{"formula": "Te-doped monoclinic Hf₀.₅Zr₀.₅O₂ (P21/c) with 12.5% of cation sites substituted", "case": "cell and ions relaxed to zero stress, single Hf₁₄Zr₁₄Te₄O₆₄ SQS cell", "xc": "r²SCAN+rVV10", "mean Bader charge of Te [e]": 2.49, "mean Bader charge of Hf [e]": 2.72, "mean Bader charge of Zr [e]": 2.69, "mean Bader charge of O [e]": -1.34}
{"formula": "antipolar orthorhombic (Pbca) ZrO2 with Te on 12.5% of the cation sites", "case": "stress-free, one quasi-random Zr28Te4O64 cell", "xc": "r²SCAN+rVV10", "mean Bader charge of Te [e]": 2.48, "mean Bader charge of Zr [e]": 2.69, "mean Bader charge of O [e]": -1.33}
{"formula": "Te-doped monoclinic ZrO₂ (P21/c) with 6.25% of cation sites substituted", "case": "cell and ions relaxed to zero stress, single Zr₃₀Te₂O₆₄ SQS cell", "xc": "r²SCAN+rVV10", "mean Bader charge of Te [e]": 2.49, "mean Bader charge of Zr [e]": 2.68, "mean Bader charge of O [e]": -1.34}